Calculated properties

The initial uptake of dimethylbis(methylcyclopentadienyl)hafnium with no inhibitor on clean molybdenum (110) versus OH-terminated amorphous SiO₂ (4.1 OH/nm²) (gas-phase precursor at a pressure of 10 Pa) was studied in transition-state theory on optB88-vdW//r2SCAN+rVV10 (no better than guessing on published processes) (remark: r2SCAN+rVV10 missed its lab check on sticking probabilities; first steps on ideal surfaces, not a film's selectivity; one patch of a glass that a learned potential made; the slab has a lower form; this approach missed its lab check on selectivity; uptake on Mo(110) may be too high), where its log10 of the relative uptake rate on Mo(110) versus SiO₂ at 150 °C equals 0.0, its log10 of the relative uptake rate on Mo(110) versus SiO₂ at 250 °C equals 0.1 and its log10 of the relative uptake rate on Mo(110) versus SiO₂ at 350 °C equals 0.4.